First-principles data

r2SCAN+rVV10 run on SrCaZr2O6 (I-42m) (remark: doubtful: it includes the strain energy of another functional's geometry) finished: ΔHf = -3.66 eV atom⁻¹
PET-OMat-S (machine-learned potential) run on PtPd2Cu9 (P4/mmm) finished: ΔHf = -0.12 eV atom⁻¹
DFT (LDA) run on Sb2GaP2As (I4mm) finished: ΔHf = 0.07 eV atom⁻¹
MACE-MPA-0 (machine-learned potential) run on Cr2Ru (P-3m1) finished: ΔHf = 0.15 eV atom⁻¹
DFT (LDA) run on RbMnSe2 (I-4m2) finished: ΔHf = -0.54 eV atom⁻¹
SCAN run on Tl2SCl4Br2 (I4/mmm) (remark: doubtful: it includes the strain energy of another functional's geometry) finished: ΔHf = -0.63 eV atom⁻¹
hybrid DFT (HSE06) run on SrAuAs (P-6m2) finished: ΔHf = -0.98 eV atom⁻¹
vdW-DF2 run on GaIn4As2Sb3 (I-4m2) finished: ΔHf = -0.14 eV atom⁻¹